Crystal	Symmetry	Case	Method	Remark	Result
monoclinic ZrO2	-	As_O center, at the O site with 3 Zr neighbors (average distance 2.09 Å), spin moment 1 μB in the +2 charge state and 0 μB in the +1 charge state	HSE	it has rearranged away from the named sites; one charge is never the lowest (negative U); such barriers missed their lab check, and real ones can be far lower	classical thermal barrier for electron capture from the 1D configuration-coordinate model, starting charge state +2 1.57 eV; Marcus barrier height for electron trapping at the defect with charge +2 0.62 eV
CF2 adsorbed on the bare a-HfO2 surface (a = amorphous)	-	molecular adsorption, coverage 0.84 nm⁻²	r2SCAN+rVV10	not checked against measurements; one small patch, and a learned potential made the glass; at best metastable, as a reacted form is lower in r2SCAN+rVV10	ΔE_ads (negative means binding) -2.27 eV
amorphous SiO2 of ordinary density, built by bond switching	-	one Xe atom, at one cell's lowest site, centred 2.8 Å from the nearest atom of the undisturbed glass, closest contact Xe to O 3.04 Å	rev-vdW-DF2 on r2SCAN+rVV10 geometries	not checked against measurements; the glass is a bond-switching model	energy of solution from the gas phase (negative if energetically favourable) 0.13 eV
CO2 adsorbed on Si-terminated tetragonal WSi2(112) precovered with 9.6 CO per nm²	-	1.24 nm² cell	optB88-vdW//rev-vdW-DF2	the same calculation in rev-vdW-DF2 missed its lab check on clean surfaces; the surface itself rearranges; the layer rearranges into a lower form than its reference; an adsorbed state may be short-lived; the layer has a lower arrangement that the search missed; the search may have missed a lower arrangement of the layer; may include a further rebuilding of the surface; the layer is metastable	binding energy to the surface (negative if bound) 0.57 eV
4H-SiC	-	Mg_Si–C_Si pair, 4H polytype, charge +1, spin 3/2, on the hexagonal site of Si and the quasi-cubic site of Si, about Cs symmetry, nucleus: C with 3 Si at 1.85 to 1.87 Å, with the most spin	r2SCAN on HSE06 geometries	-	site spin magnetisation (Voronoi-cell integration) 0.726 electrons
non-crystalline In-Zn oxide of metal composition In:Zn = 1:1	-	In atom (bonded to 5 O; 3.91 Å from the defect) at an O vacancy with one H 2.0 Å away (charge -1; as H on metal; the missing O was bonded to 1 In and 3 Zn; the metals nearest to the vacant site are In at 1.6 Å, Zn at 1.9 Å, Zn at 2.1 Å, Zn at 2.6 Å and Zn at 3.3 Å)	r²SCAN	such values missed their lab check, which had only other elements; a learned potential made the glass; it may ionize in a larger cell; metals trap two of the electrons, and in HSE06 such forms are almost never as stable as charge +1	¹¹⁵In quadrupole coupling C_Q (eQV_zz/h) -243 MHz; EFG tensor asymmetry 0.83
BN	F-43m, #216	V_N–O_N pair, charge +1, spin 1/2, about Cs symmetry, nucleus: B with 4 N at 1.54 to 1.57 Å, 2.3 Å from the atom with the most spin, mean of 2 alike	HSE	this charge is never the stable one; in a test radical the isotropic part was over 25% off the all-electron value	smallest-magnitude principal value of the ¹¹B hyperfine tensor 14.8 MHz; middle ¹¹B hyperfine tensor eigenvalue (ordered by magnitude) 15.6 MHz; largest-magnitude principal value of the ¹¹B hyperfine tensor 18.1 MHz; part of the ¹¹B hyperfine constant a_iso due to core-electron spin polarization 0.17 MHz
Mo(C6H6)2(g) + 9 CH3OH(g) → Mo(s) + 9 CO(g) + 12 CH4(g)	-	-	r2SCAN+rVV10//rev-vdW-DF2	this method missed its lab check, putting depositions too far uphill	reaction energy without zero-point or thermal corrections 0.13 eV; Gibbs free energy change at 200 °C for gaseous reactants and products each at 1 bar -8.54 eV; Gibbs free energy change at 300 °C for gaseous reactants and products each at 1 bar -10.10 eV; Gibbs free energy change at 400 °C for gaseous reactants and products each at 1 bar -11.64 eV
intermediate of the gas-phase ligand exchange Hf(CH3O)4 + SiH3N(CH3)2 → Hf(N(CH3)2)(CH3O)3 + SiH3OCH3	-	singlet state, old and new bonds both present	ωB97M-V//ωB97X-D3(BJ)	not checked against measurements	enthalpy minus the summed enthalpies of the isolated reactants, all at 298 K -58.7 kJ mol⁻¹
polar o-phase (Pca21) Hf0.5Zr0.5O2 (100) film with 6 layers of metal ions and vacuum on both sides	-	polar axis ∥ c, Hf–Zr alternating planes, 1×2 cell, bare, 2 Dy on Hf and 1 V_O per 51 Å² cell, dopants one cation layer beneath the surface at the lower-vacuum-level face (as found before doping)	r2SCAN+rVV10	not checked against measurements; the doped film is only metastable	Dy solution energy with bixbyite Dy2O3 as the Dy source and monoclinic HfO2 as the sink 0.528 eV per Dy; change in the vacuum-level step ΔE_vac due to doping (high-E_vac minus low-E_vac surface, labeled before doping) 0.37 eV
VSi2	P6222, #180	C40 phase, pure shear stress on the (0001) plane in the [-12-10] direction	r²SCAN	-	strain normal to the shear plane at 19.2% shear strain 1.7 %; strain normal to the shear plane at 20.1% shear strain 1.9 %; strain normal to the shear plane at 21% shear strain 2.0 %; strain normal to the shear plane at 24.5% shear strain 1.7 %
ordered Hf0.5Zr0.5O2	Pc, #7	N_O–Ga_Hf pair, polar orthorhombic phase, Hf and Zr in alternate (001) planes, charge +3, spin 1/2, on the O site with 1 Hf and 2 Zr at a mean 2.11 Å, about C1 symmetry, nucleus: Zr with 7 O at 2.03 to 2.36 Å, 3.31 Å from the atom with the most spin	DD-PBE0 on HSE06 geometries	the isotropic part is numerically unsure by about 3 MHz; the isotropic part lacks core polarization	isotropic component of the ⁹¹Zr hyperfine tensor -12.6 MHz
Os2Al3	I4/mmm, #139	freestanding nanowire (growth direction [110], diameter 1.18 nm), periodic Al21Os14 cell of 35 atoms, current parallel to the wire, at 300 K	PBEsol on rescaled r2SCAN geometries	not checked against measurements; partly reconstructed from the ideal cut; its moments gain little, and may vanish with more k-points	ballistic conductance G with a rigid -0.2 eV shift of the Fermi level 6.11 G₀; ballistic conductance G with a rigid -0.1 eV shift of the Fermi level 5.41 G₀; ballistic conductance G with a rigid +0.1 eV shift of the Fermi level 5.51 G₀; ballistic conductance G with a rigid +0.2 eV shift of the Fermi level 5.85 G₀
non-crystalline In-Zn oxide of metal composition In:Zn = 2:1	-	O atom (bonded to 3 In; 3.57 Å from the defect) at an O vacancy holding two H (charge +2; as one H on metal and a hydroxyl; the missing O was bonded to 3 In and 1 Zn; nearest metals In at 2.1 Å, In at 2.1 Å, In at 2.6 Å, Zn at 2.9 Å and In at 3.2 Å)	LAK on r2SCAN geometries	such values missed their lab check; a learned potential made the glass	nuclear quadrupole coupling constant C_Q of ¹⁷O 3.65 MHz
the reaction Hf(N(CH3)2)(NH2)(Cp)* → Hf(HN(CH3)2)Cp(NH)* on Hf/N-terminated HfN(100)	-	-	RPBE//rev-vdW-DF2	-	reaction barrier measured from the adsorbed reactant 1.83 eV
beta-Ga2O3	-	Sr_Ga center, charge 0, spin 1/2, on the Ga site with 6 O at a mean 2.00 Å, about C1 symmetry, nucleus: Ga with 4 O at 1.82 to 1.86 Å, 2.92 Å from the atom with the most spin	PBEsol on HSE06 geometries	a lower, rearranged state exists; the isotropic part lacks core polarization	⁶⁹Ga isotropic hyperfine coupling -35.1 MHz; b(⁶⁹Ga) (axial hf term, A∥ = a + 2b) -0.55 MHz
substitutional N on an O site near the amorphous SiO2/amorphous InGaZnO4 interface	-	site with 1 In, 1 Si and 1 Zn neighbors in amorphous SiO2, 0.3 Å away from interface 1	HISS	one site in one model; a metastable level in HSE06; includes a wider rearrangement of the stack; not converged with the cell's size; the same calculation in HSE06 missed its lab check	Et − Ev (+3/+2), a-InGaZnO4 2.70 eV; Et − Ev (+2/+1), a-InGaZnO4 1.59 eV; Et − Ev (0/-1), a-InGaZnO4 2.67 eV
the gas-phase ligand exchange Pt(CH3)2(cod) + TiCl4 → Pt(CH3)(cod)Cl + Ti(CH3)Cl3	-	cod: 1,5-cyclooctadiene	transition-state theory with Eckart tunneling on PW6B95-D3(BJ)//ωB97X-D3(BJ)	not checked against measurements	base-10 logarithm of the limiting high-pressure rate constant k∞ in cm³ molecule⁻¹ s⁻¹ at 100 °C -23.6; base-10 logarithm of the limiting high-pressure rate constant k∞ in cm³ molecule⁻¹ s⁻¹ at 200 °C -22.0; base-10 logarithm of the limiting high-pressure rate constant k∞ in cm³ molecule⁻¹ s⁻¹ at 300 °C -21.0; base-10 logarithm of the limiting high-pressure rate constant k∞ in cm³ molecule⁻¹ s⁻¹ at 400 °C -20.2
Si dangling bond bonded to two O atoms and one Si atom near the interface between SiO2 and Si(110)	-	1.4 Å into the amorphous SiO2 from interface 1, total charge 0, reaction: Si-H + HCl → Si-Cl + H2	r2SCAN+rVV10	one path at one site in one model; the products have a lower arrangement; not checked against measurements	EFS relative to isolated neutral passivated site + HCl(g) -0.33 eV
Hf0.5Zr0.5O2 in the polar orthorhombic (Pca2₁) phase with anion-site N (3.12%) and compensating vacancies on 1.56% of the O sites	-	biaxially strained (0%) (001) film, single Hf16Zr16O61N2 SQS, coherent polarization reversal by exchange of the polar and nonpolar spacer layers	r²SCAN	not checked against measurements	polarization switching barrier 63.9 meV per formula unit; relative energy of the reversed state (initial state = 0, dopants not redistributed) 33.4 meV per formula unit; spontaneous polarization Ps (half the switched charge along c) 49.7 μC/cm2
hydrogenated amorphous silicon carbide (SiC:H) with 42% H (modelled as Si40C44H60)	-	reaction Si-Si + H2S → Si-SH + H-Si of one molecule with one Si-Si bond, at one 2.39 Å bond picked as typical, with the attacked Si bonded to 1 H, 2 C and 1 Si, and the leaving Si to 2 C and 2 Si at angles of 95°, 115° and 130° to the bond	r2SCAN on r2SCAN+rVV10 geometries	the same calculation in r2SCAN+rVV10 missed its lab check on reaction energies; the glass is a bond-switching model	energy of reaction from the separated gas molecule and glass, negative when energetically favored 1.59 eV
gas-phase reaction SiF3NH2 + NH3 → SiF2(NH2)2 + HF	-	-	PW6B95-D3(BJ)//ωB97X-D3(BJ)	-	reaction enthalpy ΔHr (298 K) 72.3 kJ mol⁻¹
(001) surface of SnF4	-	reaction Sn(C2H5)3* + F* → Sn vacancy + SnF(C2H5)3(g) at a top Sn atom (originally bonded to 6 F), 1.65 nm² slab cell	HSE06-D3(BJ)//r2SCAN+rVV10	not checked against measurements; a state may be metastable	energy cost of releasing the etch product from the surface into the gas phase 2.51 eV
amorphous 1:3:2 indium-gallium-zinc oxide	-	O atom (neighbours Ga at 1.83 Å (which has 4 O), Zn at 1.97 Å (4 O), In at 2.10 Å (4 O); 3.11 Å from the defect) at an O vacancy holding one H (charge 0; as H on metal; the missing O was bonded to 1 In and 2 Ga; nearest metals Ga at 1.8 Å, Ga at 2.0 Å, In at 2.4 Å, Zn at 3.3 Å and In at 3.6 Å)	LAK on r2SCAN geometries	a learned potential made the glass; this form is never the stable one in HSE06	s-orbital spin population in the atom's PAW sphere 0.008 electrons; p component of the local spin magnetization in the PAW sphere 0.063 electrons
α-Bi2Te3	-	Ta_Bi center	r2SCAN+rVV10 with HSE06 band edges	a further charge may be stable; this method missed its lab check	highest stable charge state 2 e; lowest charge state that is stable 0.00 e
CH3O coadsorbed with acac on Rh(111) (acac preadsorbed at 1.9 nm⁻²)	-	1.57 nm² cell, acac: acetylacetonate	rev-vdW-DF2	-	minimum bond length from adsorbed-species oxygen to surface rhodium 2.15 angstrom; C–H bond length in the adsorbate 1.10 angstrom; C–O bond length in the adsorbate 1.43 angstrom
the gas-phase ion-pair formation e⁻ + SiH(NMe2)2 → SiH(NMe2)⁻ + NMe2⁺ (rearranged) + e⁻	-	-	PBE0-D3(BJ)//ωB97X-D3(BJ)	not checked against measurements	thermochemical reaction threshold ΔE(0 K) 7.95 eV
ordered Mg0.125Zn0.875Se	F-43m, #216	Sn_Se center, ordered alloy, 16e site, CN = 4 (Zn), mean bond 2.47 Å	HSE	-	closest tin–zinc distance, charge state -1 2.51 angstrom; distance of the Sn atom from the lattice site, charge -1 0.08 angstrom; closest tin–zinc distance, charge state -2 2.48 angstrom; distance of the Sn atom from the lattice site, charge -2 0.03 angstrom
Mn replacing Co at the Σ = 9 (221)[1-10] symmetrical tilt grain boundary in C1 (fluorite) CoSi2	-	solute coverage of 0.79 nm⁻²	r²SCAN	not checked against measurements; a lower, rearranged form isn't counted	ΔE_seg, most stable site, referenced to the like site in bulk CoSi2 (negative for binding) -0.58 eV
GaN	P63mc, #186	ordered Al-for-Ga substitution (1 per 8 Ga sites), wurtzite phase, neutral Ga7AlN8 cell with P3m1 symmetry, under uniaxial tensile stress in the [0001] direction	r²SCAN	-	transverse strain along [2-1-10] at 1% tensile strain -0.2 %; transverse strain along [2-1-10] at 2.5% tensile strain -0.4 %; transverse strain along [2-1-10] at 5% tensile strain -0.8 %; transverse strain along [2-1-10] at 7.5% tensile strain -1.0 %; transverse strain along [2-1-10] at 10% tensile strain -1.2 %; transverse strain along [2-1-10] at 12.5% tensile strain -1.3 %
bare Ge(100) slab with p(2×2) dimer buckling	-	C atom (in C4H10Al; bonded to 3 H and C; one of 2 alike) of reacted AlEt3 (split into C4H10Al (on Ge) and C2H5 (on Ge)), surface concentration Γ = 0.78 nm⁻²	HSE06 ΔSCF on r2SCAN+rVV10 geometries	its lab check passed, but had no case like this; other products may be lower	C 1s BE (vs. E_vac of the adsorbate-free surface, one-point calibration to experiment) 289.34 eV
non-crystalline In-Ga oxide of metal composition In:Ga = 1:5	-	O atom (bonded to 1 In and 2 Ga; 3.80 Å from the defect) at interstitial H (charge +1; as a hydroxyl; nearest metals Ga at 2.2 Å, Ga at 2.5 Å, In at 2.6 Å, Ga at 2.8 Å and Ga at 3.0 Å)	HSE06 on r2SCAN geometries	such values missed their lab check; a learned potential made the glass	nuclear quadrupole coupling constant C_Q of ¹⁷O 6.99 MHz